DFT results

With r²SCAN+rVV10, we obtain for the Ag2Hg (100) surface in Immm an electron work function of 4.34 eV.

With r²SCAN+rVV10, we obtain for the (107) surface of Cs2In2Sb2I in I4/mmm an electron work function of 3.48 eV.

With r2SCAN meta-GGA, we obtain for the NW3 (11-20) surface in R-3c an electron work function of 4.76 eV.

Calculations on the Si3Tc4V (101) surface in I4/mcm with r2SCAN meta-GGA yield an electron work function of 4.69 eV.

Calculations on the Cr3SiV (11-20) surface in R3m with r2SCAN meta-GGA yield an electron work function of 4.72 eV.

With r2SCAN meta-GGA, we obtain for the N15Sc10Ti4 (33-2) surface in C2/m an electron work function of 2.94 eV.

Calculations on the GaPt4Zn3 (401) surface in Pmmm with r²SCAN+rVV10 yield an electron work function of 5.06 eV.

Calculations on the (001) surface of Cu2Se in P4212 with r²SCAN+rVV10 yield an electron work function of 5.22 eV.

With DFT (PBEsol), we obtain for the (100) surface of TlS in Fm-3m an electron work function of 4.73 eV.

Calculations on the CoFe2Pt (102) surface in P4/mmm with r2SCAN meta-GGA yield an electron work function of 4.84 eV.

Calculations on the Ge2Li3Sn (001) surface in I4_1/a with r²SCAN+rVV10 yield an electron work function of 3.96 eV.

With r2SCAN meta-GGA, we obtain for the Ga3Rh (111) surface in Cmcm an electron work function of 4.30 eV.

Calculations on the (211) surface of HfBeGa2 in P4/mmm with DFT (PBEsol) yield an electron work function of 4.18 eV.

With r2SCAN meta-GGA, we obtain for the (130) surface of Sc2NbC3 in Immm an electron work function of 4.46 eV.

With r2SCAN meta-GGA, we obtain for the Ca2InPb (331) surface in Fm-3m an electron work function of 3.25 eV.

Calculations on the G-phase Al12Mn (100) surface with r2SCAN meta-GGA yield an electron work function of 4.02 eV.

With r2SCAN meta-GGA, we obtain for the Ca5RhSm2 (20-1) surface in C2/m an electron work function of 2.86 eV.

With r2SCAN meta-GGA, we obtain for the (010) surface of EuDy2Ta2WN6 in Cmcm an electron work function of 3.22 eV.

With r2SCAN meta-GGA, we obtain for the (213) surface of CoNi in I41/amd an electron work function of 4.58 eV.

With r2SCAN meta-GGA, we obtain for the Cu11Pd2Zn7 (116) surface in I4/mmm an electron work function of 4.62 eV.

Calculations on the N5ScTi4 (010) surface in Immm with r2SCAN meta-GGA yield an electron work function of 2.61 eV.

With r2SCAN meta-GGA, we obtain for the Cu2GeMn (112) surface in I4/mmm an electron work function of 4.59 eV.

Calculations on the Ru2SbSc (110) surface in Fm-3m with DFT (PBEsol) yield an electron work function of 4.12 eV.

With r2SCAN meta-GGA, we obtain for the (100) surface of Y3Ni3InSb2 in Imm2 (no spin) an electron work function of 3.51 eV.